According to HSE06 on r2SCAN geometries, an In atom (bonded to 5 O at 2.11 to 2.24 Å) in amorphous indium-gallium oxide (1:1 In:Ga) (quenched structure 7, no defects) (remark: such values missed their lab check, which had only other elements; a learned potential made the glass) has a ¹¹⁵In NQCC (C_Q) of 250 MHz.
At the r2SCAN+rVV10 on rev-vdW-DF2 geometries level, an ordered monolayer of the thiol C10H5F17S (R-SH → RS* + H*, R = 1H,1H,2H,2H-perfluorodecyl, H* on a surface anion) on bare Ga2O3(010) in its β phase (packing density 1.46 molecules/nm², 1 per supercell) (remark: not checked against measurements; the uncoated surface has a lower, rebuilt form) shows a per-molecule reaction energy ΔEr (from the uncoated surface and gaseous reactant, ΔEr < 0 favorable) of -3.93 eV.
According to rev-vdW-DF2, an ordered monolayer of the phosphonic acid C8H19O3P (R-PO(OH)2 → RPO3H* + H*, R = octyl, H* on a surface anion) on pristine MgO(100) (remark: not checked against measurements; a small difference, which magnifies errors) has a differential reaction energy per molecule from 3.25 to 3.79 molecules/nm² (negative = favorable) of -2.6 eV.
According to (RPA+rSE)@PBEsol//r2SCAN+rVV10, the reaction O(surface) + 2 HF(g) → 2 F(surface) + H2O(g) on initially bare rutile-phase SnO2(110) with O replaced by F (2 F per O) at an areal density of 2.3 O nm⁻² (lateral cell area of 1.29 nm²) (remark: not checked against measurements; sensitive to the slab's thickness) has an integral reaction energy at this coverage, averaged from zero coverage of -1.91 eV.
According to PBEsol on r2SCAN geometries, vacancy-mediated osmium diffusion in molybdenum phosphide (MoP) in P-6m2, no. 187 (occupying the P lattice site, associated with a missing P atom) (remark: the same calculation in r2SCAN missed its lab check; an upper bound) has an activation energy for diffusion with a frozen-in vacancy concentration of 1.23 eV.
At the LAK on r2SCAN geometries level, an O atom (neighbours Ga at 1.85 Å (which has 4 O), Ga at 1.90 Å (4 O), Ga at 1.94 Å (3 O); 2.88 Å from the defect) at an O vacancy (charge 0; the missing O was bonded to 2 Ga and 1 Zn; nearest metals Ga at 1.6 Å, Ga at 1.7 Å, Zn at 2.6 Å, Ga at 3.0 Å and Ga at 3.3 Å) in amorphous gallium-zinc oxide (5:1 Ga:Zn) (remark: such values missed their lab check; a learned potential made the glass) shows a ¹⁷O NMR quadrupolar coupling parameter C_Q of 5.14 MHz and an EFG tensor asymmetry of 0.46.
At the HSE06 ΔSCF on r2SCAN geometries level, an O atom (neighbours In at 2.01 Å (which has 6 O), In at 2.10 Å (6 O), In at 2.11 Å (6 O)) in non-crystalline In–Ga–Zn oxide with [In]:[Ga]:[Zn] = 10:1:1 (quenched structure 7, no defects) (remark: not checked against measurements; a learned potential made the glass) shows a core-electron binding energy shift ΔCEBE of O 1s from the O mean in the defect-free film of -0.84 eV.
According to GGA-PBEsol, a free-standing 1.84 nm thick (11-20) film of cobalt (Co) in P63/mmc, no. 194 (number of atomic layers N = 15) has a relaxed interlayer spacing d_1,2 (layers numbered from the top) of 1.097 angstrom, a relaxed interlayer spacing d_2,3 (layers numbered from the top) of 1.270 angstrom and a relaxed interlayer spacing d_3,4 (layers numbered from the top) of 1.227 angstrom.